{"compound": "β-Si3N4(0001) terminated with 6.0 NH2/nm² and 6.0 NH/nm²", "system": "etch step (*N)2SiF2 + FNO(g) → (*N)SiF3 + *N(NO) (FNO breaking the Si-N back bond; once the site has reacted with 1 HF; the site also has a dative bond to *NH2), 1.50 nm^2 surface supercell", "method": "HSE06-D3(BJ)//r2SCAN+rVV10", "remark": "r2SCAN+rVV10 missed its lab check on barriers; a lower path may exist", "activation energy Ea, referenced to the adsorbed state [eV]": 0.64, "ETS − E_separated reactants [eV]": 0.30, "Eb,rev [eV]": 1.03, "maximum energy climb along the reaction path, from any state to a later one [eV]": 0.74}
{"compound": "InGaZnO4 (R3m) with Ce on 25% of the In sites (3.1×10²¹ cm⁻³)", "system": "crystal with Ga and Zn in separate layers, periodic array of neutral dopants, at the undoped r2SCAN lattice, no spin-orbit coupling", "method": "HSE06 on r2SCAN geometries", "remark": "not checked against measurements; other states lie between the host-like edges", "computed HOMO–LUMO gap of the doped supercell over the sampled k-points [eV]": 0.275}
{"compound": "bare Mo(110)", "system": "C atom (in CH3; bonded to 3 H, and to 3 Mo of the surface) of the adsorbed product of the step GaMe3 → GaMe2* + Me*, coverage 0.89 per nm²", "method": "RPBE ΔSCF on r2SCAN+rVV10 geometries", "remark": "not checked against measurements; the product may have lower forms", "ΔEB(C 1s) relative to gas-phase TMGa (C bound to 3 H and Ga), with Φ of the adsorbate-free surface added to the adsorbate's EB [eV]": -0.85}
{"compound": "tetragonal (P42/nmc) HfO2 doped with 6.25 at.% Ti (cation basis)", "system": "epitaxially strained to the (001) plane of the polar phase at -2% biaxial strain, in its own lowest-energy orientation, single Hf30Ti2O64 SQS", "method": "r2SCAN+rVV10", "remark": "the tetragonal cell is distorted, and is tetragonal only on average", "ECN of Ti": 4.7, "d_mean(Ti), bond length [Å]": 1.899, "ECN of Hf": 6.5, "d_mean(Hf), bond length [Å]": 2.113, "ECN of O": 3.2, "d_mean(O), bond length [Å]": 2.100}
{"compound": "amorphous InGaO_x (In/Ga = 1/1)", "system": "Ga atom (bonded to 4 O at 1.78 to 1.92 Å), melt-quench model no. 1, without defects", "method": "r2SCAN with semicore states", "remark": "such values missed their lab check; a learned potential made the glass", "C_Q (e²qQ/h) of ⁷¹Ga [MHz]": -26.6}
{"compound": "the reaction SiH3I* → SiH2I* + H* on Si-terminated TaSi2(10-12)", "method": "RPBE//rev-vdW-DF2", "remark": "it probably has a faster way to split; the saddle is mainly another motion than the bond's breaking; the top lies below the separated reactants or products", "transition-state level on the energy profile, with the gas-phase reactant as zero [eV]": 0.26}
{"compound": "glassy InGaZnO4", "system": "Ga atom (neighbours O at 1.83, 1.84 and 1.92 Å; H at 1.62 Å; nearest metal In at 3.08 Å; 1.62 Å from the defect) at an O vacancy holding one H (charge +1; as H on metal; the missing O was bonded to 2 In and 1 Ga; nearest metals Ga at 1.8 Å, In at 2.2 Å, In at 3.0 Å, Ga at 3.7 Å and Ga at 3.7 Å)", "method": "DFT-r2SCAN", "remark": "such values missed their lab check; a learned potential made the glass; the sign means little, as η is near 1", "C_Q (e²qQ/h) of ⁷¹Ga [MHz]": -17.1, "ηQ": 0.88}
{"compound": "glassy In2O3", "system": "O atom (bonded to 4 In; 3.61 Å from the defect) at an O vacancy (charge +2; the missing O was bonded to 3 In; nearest metals In at 2.1 Å, In at 2.1 Å, In at 2.3 Å, In at 3.5 Å and In at 3.6 Å)", "method": "DFT-r2SCAN", "remark": "not checked against measurements; a learned potential made the glass; includes a lasting rearrangement of the glass; without the cell's charged background, about 0.2 eV higher per unit of positive charge; with the core hole its sign may differ", "O 1s binding energy shift without final-state effects, relative to the O average in the defect-free film [eV]": 0.14, "initial-state ΔBE(O 1s) vs. the same atom without the defect [eV]": -0.23}
{"compound": "NH2/H-terminated AlN(10-10) (one NH2 on each surface Al, one H on each surface N)", "system": "band of the antisymmetric N-H stretch of NH2 bonded to Al and Hf (one mode per cell) at the reacting site after the step N-H* + HfCl4 → N-HfCl3* + HCl, supercell cross-section 0.9 nm²", "method": "r2SCAN+rVV10", "remark": "noisy force constants; the product may have lower forms", "wave number (harmonic) [cm^-1]": 3477, "anharmonic frequency (Morse estimate) [cm^-1]": 3317, "harmonic wavenumber after deuteration (H → D) [cm^-1]": 2557}
{"compound": "amorphous WO3 with 4.1 OH per nm² (a model of tungsten's native oxide)", "system": "reaction HfCp2Me2 → Hf(C5H5)2Me* + Me* (HfCp2Me2 = bis(cyclopentadienyl)dimethylhafnium), 1.46 nm² cell", "method": "r2SCAN+rVV10", "remark": "this method missed its lab check on barriers; one patch of a glass that a learned potential made", "activation energy Ea referenced to the adsorbed state [eV]": 0.57, "energy of the transition state with respect to the separated reactants [eV]": -0.38}
{"compound": "otherwise H-saturated Si(001)(2×1)", "system": "reaction SiCl2(g) → SiCl2* (addition to dangling bonds; the Si atom bridges the two sites) at the two atoms of one dimer (bare Si and bare Si), periodic surface cell, 2.36 nm²", "method": "r2SCAN+rVV10", "remark": "not checked against measurements", "reaction energy from separated reactants to product [eV]": -2.84}
{"compound": "a-Ta2O5 with a surface OH coverage of 4.7 per nm²", "system": "reaction O-H* + HfCl4 → O-HfCl3* + HCl at a full inhibitor layer of (dimethylamino)trimethylsilane (bound by SiMe3(NMe2) + H* → SiC3H9* + C2H7N; 3.9 per nm²), simulation cell cross-section 1.27 nm²", "method": "optB88-vdW//r2SCAN+rVV10", "remark": "not checked against measurements; one patch of a glass that a learned potential made; the slab has a lower form", "E(separated products) − E(separated reactants) [eV]": 1.51}
{"compound": "alpha-Al2O3", "space_group": "R-3c", "system": "substitutional Rh impurity at the Al site (Rh_Al), with 1 × 10²⁰ cm⁻³ of charge-neutral defects", "method": "PBEsol (partly with r2SCAN force constants) + T-matrix and Boltzmann transport", "remark": "the same calculation in r2SCAN missed its lab check", "⟨τph-def⁻¹⟩ at 2 THz (mass difference only) [ns⁻¹]": 0.84, "⟨τph-def⁻¹⟩ at 3 THz (mass difference only) [ns⁻¹]": 7.0, "⟨τph-def⁻¹⟩ at 4 THz (mass difference only) [ns⁻¹]": 55, "⟨τph-def⁻¹⟩ at 6 THz (mass difference only) [ns⁻¹]": 150, "⟨τph-def⁻¹⟩ at 8 THz (mass difference only) [ns⁻¹]": 74, "⟨τph-def⁻¹⟩ at 12 THz (mass difference only) [ns⁻¹]": 38}
{"compound": "rutile-structured TiO2 with Ti-site Ge substitution (6 in 8 f.u.)", "system": "one fully relaxed SQS cell, Imm2, axes of the ideal rutile cell, a ≤ b", "method": "DFT (LDA)", "remark": "the same calculation in r2SCAN+rVV10 missed its lab check; undoped rutile TiO2 comes out much too soft", "soft-mode frequency ωs in the a direction [cm^-1]": 45, "soft-mode frequency (E ∥ b) [cm^-1]": 45, "ω_soft (E ∥ c) [cm^-1]": 427, "a-axis soft-mode contribution normalized to the a-axis ionic dielectric constant": 0.71, "proportion of the ionic dielectric response along b arising from the soft phonon": 0.71, "soft-mode share of the c-axis lattice permittivity": 0.90}
{"compound": "one chromium adatom on unsupported graphene with a 555–777 reconstructed divacancy", "system": "at the energy maximum along the penetration reaction coordinate", "method": "r2SCAN+rVV10", "d⊥ from the sheet mid-plane [Å]": 0.16, "Bader charge on the Cr atom [e]": 1.28, "Hirshfeld magnetic moment of Cr [μB]": 2.03, "net spin moment [μB]": 2, "shortest Cr-C distance [Å]": 1.82, "deformation energy of the sheet [eV]": 6.38}
{"compound": "amorphous MoO3 with 4.1 OH per nm² (a model of molybdenum's native oxide), carrying the product of O-H* + MoO2Cl2 → O-MoO2Cl* + HCl", "system": "reaction MoO2Cl* + H2 → (MoO2Cl·H2)* (with its H-H bond parted), 1.46 nm² periodic slab, gas held at 10 Pa", "method": "transition-state theory on r2SCAN+rVV10", "remark": "not checked against measurements; a structure isn't fully relaxed; one patch of a glass that a learned potential made; the path was followed in a higher electronic state; the precursor's own reaction is doubtful; with estimated vibrations", "log10(A / s⁻¹) for the reaction from the adsorbed state at 250 °C": 9.1, "log10 of the surface reaction rate constant relative to the adsorbed state, k in s⁻¹, T = 250 °C": -6.6}
{"compound": "free-standing (111) slab of polar orthorhombic (Pca21) ZrO2 with 4 cation layers", "system": "1 O²⁻ relocated to the positive face from the negative face for every 92 Å², 1 by 2 surface cell, polar direction parallel to c", "method": "r2SCAN+rVV10", "remark": "not checked against measurements; the k-mesh can miss a band edge", "ionization potential of the positively poled surface [eV]": 7.02, "ionization energy of the negative polar surface [eV]": 6.79, "electron affinity of the positive polar surface [eV]": 3.09, "χ (P⁻ surface) [eV]": 2.86, "computed band-gap energy (counting any surface states) [eV]": 3.93}
{"compound": "V/N co-doped o-HfO2 (nonpolar Pbcn, V on 12.5% of cation sites, N on 6.25% of anion sites)", "system": "fully relaxed, single Hf28V4O60N4 SQS", "method": "DFT-r2SCAN", "remark": "not checked against measurements", "ΔE relative to the polar Pca2_1 phase [meV per formula unit]": -8.8}
{"compound": "[Mn(HO2)(OH)(H2O)4] (solvent: water)", "system": "octahedral, sextet, ligand bound by 1 O, protonated at O; ligand, in any protonation state: peroxide", "method": "ωB97M-V/SMD//B3LYP-D4 with no outer waters", "HOMO level [eV]": -8.076, "lowest unoccupied molecular orbital (LUMO) energy (state may be diffuse) [eV]": 0.591, "gas-to-solution transfer energy (continuum solvent model) [kJ mol⁻¹]": -166.8, "total dipole μ_tot [D]": 5.13}
{"compound": "polar orthorhombic (Pca21) HfO2 with Mg on 6.25% of the cation sites and compensating vacancies on 3.12% of the O sites", "system": "stress-free, one quasi-random Hf30Mg2O62 cell, lowest unconstrained path found for polarization reversal in 32 formula units", "method": "r2SCAN+rVV10", "volume per cation site (TS) [Å3]": 32.97, "computed band-gap energy (at the transition state) [eV]": 4.82}
{"compound": "e + GeH2(pyridine) → GeH2⁻ + pyridine (dissociative attachment, gas phase)", "system": "py: pyridine", "method": "CCSD(T)//ωB97X-D3(BJ)", "remark": "not checked against measurements", "minimum energy thermochemically required for the reaction at 0 K [eV]": 0.00}
{"compound": "gaseous Mg(NMe2)2", "system": "name: bis(dimethylamido)magnesium", "method": "r2SCAN-D4//ωB97X-D3(BJ)", "remark": "not checked against measurements", "vertical ionization potential [eV]": 6.72, "adiabatic IE [eV]": 6.74, "AEA [eV]": 0.67, "first VDE of the corresponding monoanion [eV]": 1.21}
{"compound": "alpha-quartz SiO2", "system": "C-N pair (C_O–N_O), q = +1, point group C1", "method": "HSE06 at r2SCAN's lattice", "C–N bond length at the defect [Å]": 1.323}
{"compound": "a-HfO2 with a surface OH coverage of 6.7 per nm²", "system": "trichloro(cyclopentadienyl)hafnium adsorbed on a full inhibitor layer of (dimethylamino)trimethylsilane (bound by SiMe3(NMe2) + H* → SiC3H9* + C2H7N; 2.5 per nm²), less one molecule per cell,, 1.19 nm² periodic slab, gas held at 10 Pa", "method": "transition-state theory on r2SCAN+rVV10", "remark": "not checked against measurements; one patch of a glass that a learned potential made; with estimated vibrations", "log10 of the equilibrium fractional coverage of the molecular (non-dissociated) precursor state at 250 °C, ignoring its reactions": -3.2}
{"compound": "gas-phase silyl group transfer between Al(CH3)2Cl and SiH2Cl2 producing Al(SiHCl2)(CH3)2 and HCl", "method": "transition-state theory with Eckart tunneling on ωB97M-V//ωB97X-D3(BJ)", "remark": "not checked against measurements", "base-10 logarithm of the limiting high-pressure rate constant k∞ in cm³ molecule⁻¹ s⁻¹ at 100 °C": -38.5, "base-10 logarithm of the limiting high-pressure rate constant k∞ in cm³ molecule⁻¹ s⁻¹ at 200 °C": -33.4, "base-10 logarithm of the limiting high-pressure rate constant k∞ in cm³ molecule⁻¹ s⁻¹ at 300 °C": -30.1, "base-10 logarithm of the limiting high-pressure rate constant k∞ in cm³ molecule⁻¹ s⁻¹ at 400 °C": -27.7}
{"compound": "polar orthorhombic Hf0.25Zr0.75O2 with Ge substituting for 6.25% of the cations", "system": "fully relaxed, single Zr23Hf7Ge2O64 SQS", "method": "DFT-HSE06", "remark": "not checked against measurements", "bulk modulus (Voigt–Reuss–Hill average) [GPa]": 178, "VRH shear modulus [GPa]": 88}
{"compound": "CH3C(CH)OH* → CH3C(C)OH* + H* on Cu(111)", "method": "optB88-vdW//rev-vdW-DF2", "remark": "not checked against measurements", "reaction energy for separately adsorbed reactants and products [eV]": 0.28}
{"compound": "a-In–Ga–Zn–O with cation ratio In:Ga:Zn = 4:2:3", "system": "Zn atom (bonded to 5 O; 2.55 Å from the defect) at interstitial H (charge -1; as a hydroxyl; nearest metals Zn at 2.3 Å, Zn at 2.5 Å, Zn at 2.7 Å, In at 2.7 Å and In at 2.8 Å)", "method": "DFT-r2SCAN", "remark": "not checked against measurements; a learned potential made the glass; it may ionize in a larger cell; metals trap two of the electrons, and in HSE06 such forms are almost never as stable as charge +1; without the cell's charged background, about 0.2 eV higher per unit of positive charge; with the core hole its sign may differ", "Zn 1s binding energy shift without final-state effects, relative to the Zn average in the defect-free film [eV]": -0.01, "initial-state ΔBE(Zn 1s) vs. the same atom without the defect [eV]": 0.48}
{"compound": "the gas-phase dissociation InH2(SiMe3) → InH(SiMe3) + H", "method": "r2SCAN-D4//ωB97X-D3(BJ)", "remark": "not checked against measurements", "energy required to break the bond at T = 0 K [eV]": 2.85}
{"compound": "amorphous GaZnO_x (Ga/Zn = 2/1)", "system": "O atom (neighbours Ga at 1.89 Å (which has 4 O), Ga at 1.91 Å (4 O), Ga at 1.96 Å (5 O); 2.47 Å from the defect) at an O vacancy (charge +2; the missing O was bonded to 3 Ga; nearest metals Ga at 2.2 Å, Ga at 2.2 Å, Ga at 2.8 Å, Ga at 3.3 Å and Zn at 3.4 Å)", "method": "HSE06 ΔSCF on r2SCAN geometries", "remark": "not checked against measurements; a learned potential made the glass; includes a lasting rearrangement of the glass; without the cell's charged background, about 0.2 eV higher per unit of positive charge", "oxygen 1s core-level binding energy minus its mean value in the film without defects [eV]": 0.21}
{"compound": "alpha-Ti", "system": "diffusion of interstitial F, path: the lowest for long-range travel", "method": "DFT-r2SCAN", "remark": "the same calculation in PBEsol missed its lab check", "activation volume for migration (positive when the barrier increases with pressure) [Å3]": 6.2, "rate of change of the diffusion barrier with equibiaxial tensile strain in the (001) plane [meV/%]": -58, "smallest signed change in migration barrier per unit tensile strain over all orientations, uniaxial stress along [100] [meV/%]": -26, "upper limit over orientations of the slope of hopping barrier versus tensile strain, uniaxial loading along [100] [meV/%]": -15}
{"compound": "MoAl12", "space_group": "Im-3", "system": "at the r2SCAN equilibrium geometry", "method": "r2SCAN + Boltzmann transport with a constant mean free path", "remark": "this method missed its lab check", "Hall carrier concentration nH at 295 K (from the magnitude of the mean RH) [×10²² cm⁻³]": 1.20, "295 K Hall mobility per nm of MFP [cm2/V·s]": 2.38}